When a complex of a P vacancy defect and Zn replacing Ga in GaP (gallium monophosphide) (charge +1, spin 1/2, about C3v symmetry, nucleus: P with 4 Ga at 2.36 Å, 5.79 Å from the atom with the most spin, mean of 6 alike) is calculated with HSE06 (remark: this charge is never the stable one), the atomic spin population (Voronoi partitioning) is 0.004 electrons, the net s-electron spin within the atom's projector augmented-wave sphere is 0.001 electrons and the PAW-sphere p spin population of the atom is 0.002 electrons.
We ran DD-PBE0 on HSE06 geometries on Mn replacing Hf in HfZrO4 (hafnium zirconate) (space group Pc) (polar orthorhombic phase, Hf and Zr in alternate (001) planes, charge 0, spin 3/2, about C1 symmetry, nucleus: Zr with 7 O at 2.03 to 2.31 Å, 3.38 Å from the atom with the most spin) and found that its atomic spin population (Voronoi partitioning) is 0.003 electrons.
When a complex of a Li interstitial and In replacing Hf in monoclinic hafnium(IV) oxide (space group P2_1/c) (charge +1, spin 1/2, about C1 symmetry, nucleus: Hf with 7 O at 2.07 to 2.19 Å, 2.16 Å from the atom with the most spin) is calculated with PBEsol on HSE06 geometries, the atomic spin population (Voronoi partitioning) is -0.011 electrons.
We ran DD-PBE0 on HSE06 geometries on a complex of Y replacing La and Si replacing La in hexagonal lanthanum sesquioxide (space group P-3m1) (charge 0, spin 1/2, about Cs symmetry, nucleus: La with 7 O at 2.37 to 2.75 Å, 7.0 Å from the atom with the most spin) (remark: this charge is never the stable one) and found that its atomic spin population (Voronoi partitioning) is 0.003 electrons.
We ran DD-PBE0 on HSE06 geometries on P on Si's site next to Ti on Si's site in beta-Si3N4 (space group P63/m) (charge 0, spin 1/2, about C1 symmetry, nucleus: Si with 4 N at 1.67 to 1.76 Å, 2.95 Å from the atom with the most spin) and found that its atomic spin population (Voronoi partitioning) is 0.005 electrons.
When Ni on C's site in C (space group Fd-3m) (charge 0, spin 1, about C3v symmetry, nucleus: C with 3 C at 1.49 to 1.52 Å and 1 Ni at 1.76 Å, 1.76 Å from the atom with the most spin, mean of 3 alike) is calculated with r2SCAN on HSE06 geometries, the atomic spin population (Voronoi partitioning) is 0.265 electrons.
When the N–vacancy pair in Ge (germanium) (at the measured lattice, charge -2, spin 1/2, about Cs symmetry, nucleus: Ge with 4 Ge at 2.45 to 2.49 Å, 4.33 Å from the atom with the most spin, mean of 2 alike) is calculated with DD-PBE0 on HSE06 geometries (remark: probably depends on the cell's size; sensitive to the k-mesh), the atomic spin population (Voronoi partitioning) is 0.034 electrons.
When a complex of substitutional Sb and substitutional S in Si (elemental silicon) (charge 0, spin 1/2, about C3v symmetry, nucleus: Si with 4 Si at 2.36 to 2.37 Å, 5.87 Å from the atom with the most spin, mean of 6 alike) is calculated with r2SCAN on HSE06 geometries (remark: the cell is far too small for this state), the atomic spin population (Voronoi partitioning) is 0.008 electrons.
When Sc on Si's site in 3C-SiC (space group F-43m) (3C polytype, charge 0, spin 1/2, about C3v symmetry, nucleus: Si with 4 C at 1.84 to 1.90 Å, 3.86 Å from the atom with the most spin, mean of 6 alike) is calculated with PBEsol on HSE06 geometries, the atomic spin population (Voronoi partitioning) is 0.001 electrons.
We ran PBEsol on HSE06 geometries on a complex of Ta replacing Zr and Al replacing Zr in monoclinic zirconium(IV) oxide (charge -1, spin 1/2, about C1 symmetry, nucleus: Ta with 7 O at 2.02 to 2.23 Å, part of the defect and with the most spin) and found that its atomic spin population (Voronoi partitioning) is 0.443 electrons.
When a complex of a H interstitial and Hf replacing Al in theta-aluminum(III) oxide (charge +1, spin 1/2, on the Al site with 6 O at a mean 1.93 Å, about Cs symmetry, nucleus: Hf with 6 O at 2.02 to 2.22 Å and 1 H at 2.48 Å, part of the defect, 2.48 Å from the atom with the most spin) is calculated with HSE06 (remark: this charge is never the stable one), the atomic spin population (Voronoi partitioning) is 0.185 electrons, the net s-electron spin within the atom's projector augmented-wave sphere is 0.004 electrons, the PAW-sphere p spin population of the atom is 0.005 electrons and the d-orbital spin population in the atom's PAW sphere is 0.161 electrons.
When Re replacing Zn in ZnO (zinc monoxide) (charge +3, spin 1, about C3v symmetry, nucleus: Re with 5 O at 1.86 to 2.10 Å, part of the defect and with the most spin) is calculated with DD-PBE0 on HSE06 geometries, the atomic spin population (Voronoi partitioning) is 1.467 electrons.
When a complex of N replacing O and F replacing O in bixbyite yttrium sesquioxide (charge -1, spin 1/2, about C1 symmetry, nucleus: Y with 6 O at 2.24 to 2.38 Å, 3.82 Å from the atom with the most spin) is calculated with DD-PBE0 on HSE06 geometries (remark: this charge is never the stable one), the atomic spin population (Voronoi partitioning) is 0.141 electrons.
We ran PBEsol on HSE06 geometries on a complex of Mg replacing Si and Ga replacing Si in quartz (silicon(IV) oxide) (space group P3_221) (charge 0, spin 1/2, about C1 symmetry, nucleus: Si with 4 O at 1.56 to 1.64 Å, 3.96 Å from the atom with the most spin) and found that its atomic spin population (Voronoi partitioning) is 0.001 electrons.
When Cr on Si's site in zinc-blende SiGe (space group F-43m) (an ordered alloy, charge 0, spin 1, about Td symmetry, nucleus: Cr with 4 Ge at 2.48 Å, part of the defect and with the most spin) is calculated with PBEsol on HSE06 geometries (remark: may be spin-contaminated), the atomic spin population (Voronoi partitioning) is 2.914 electrons.
We ran r2SCAN on HSE06 geometries on a complex of a P vacancy defect and N replacing P in InP (indium monophosphide) (charge 0, spin 1/2, about C1 symmetry, nucleus: In with 1 N at 2.25 Å and 2 P at 2.64 Å, with the most spin) (remark: this charge is never the stable one) and found that its atomic spin population (Voronoi partitioning) is 0.345 electrons.
We ran r2SCAN on HSE06 geometries on C on O's site in rutile SnO2 (space group P42/mnm) (charge +3, spin 1/2, about C1 symmetry, nucleus: Sn with 4 O at 1.96 to 2.12 Å and 1 C at 2.18 Å, 2.18 Å from the atom with the most spin) (remark: this charge is never the stable one; a lower, rearranged state exists) and found that its atomic spin population (Voronoi partitioning) is 0.065 electrons.
When a complex of a H interstitial and La replacing Zr in zircon-type ZrSiO4 (charge +1, spin 1/2, about C1 symmetry, nucleus: La with 8 O at 2.29 to 2.58 Å, part of the defect, 2.58 Å from the atom with the most spin) is calculated with PBEsol on HSE06 geometries (remark: this charge is never the stable one), the atomic spin population (Voronoi partitioning) is 0.009 electrons.
We ran HSE06 on Cr replacing Ti in anatase titanium(IV) oxide (space group I4_1/amd) (charge 0, spin 1, about C2v symmetry, nucleus: Ti with 6 O at 1.94 to 1.98 Å, 3.75 Å from the atom with the most spin, mean of 2 alike) and found that its atomic spin population (Voronoi partitioning) is 0.002 electrons, its PAW-sphere p spin population of the atom is -0.001 electrons and its d-orbital spin population in the atom's PAW sphere is 0.002 electrons.
We ran r2SCAN on HSE06 geometries on an Au interstitial in GaN (gallium mononitride) (charge +2, spin 1/2, about Cs symmetry, nucleus: Ga with 4 N at 1.95 to 1.98 Å, 2.75 Å from the atom with the most spin) and found that its atomic spin population (Voronoi partitioning) is -0.001 electrons.
When a complex of Zr replacing Al and C replacing N in AlN (aluminium nitride) (charge -1, spin 1/2, about Cs symmetry, nucleus: Zr with 4 N at 2.09 to 2.78 Å and 1 C at 2.14 Å, part of the defect and with the most spin) is calculated with PBEsol on HSE06 geometries, the atomic spin population (Voronoi partitioning) is 0.374 electrons.
We ran HSE06 on La replacing Hf in tetragonal HfSiO4 (hafnium(IV) silicate) (space group I4_1/amd) (charge +1, spin 1, about C1 symmetry, nucleus: La with 8 O at 2.31 to 2.46 Å, part of the defect, 4.84 Å from the atom with the most spin) (remark: the defect's images may have set the spin's place) and found that its atomic spin population (Voronoi partitioning) is 0.008 electrons, its net s-electron spin within the atom's projector augmented-wave sphere is 0.001 electrons, its PAW-sphere p spin population of the atom is 0.006 electrons and its atomic f spin population ρf (PAW sphere) is 0.001 electrons.
When a complex of Li replacing Ga and F replacing O in monoclinic gallium sesquioxide (charge +1, spin 1, on the Ga site with 4 O at a mean 1.84 Å and the O site with 3 Ga at a mean 1.91 Å, about Cs symmetry, nucleus: Ga with 6 O at 1.93 to 2.07 Å, 2.01 Å from the atom with the most spin, mean of 2 alike) is calculated with HSE06, the atomic spin population (Voronoi partitioning) is -0.006 electrons, the net s-electron spin within the atom's projector augmented-wave sphere is -0.003 electrons and the PAW-sphere p spin population of the atom is -0.006 electrons.